Calculated properties

K2BiScTe4 (P2/m); HSE06; net magnetization 0.00 μB per atom
Fe₂O₃·2H₂O (C2); r2SCAN+U+rVV10; net magnetization 0.00 μB per atom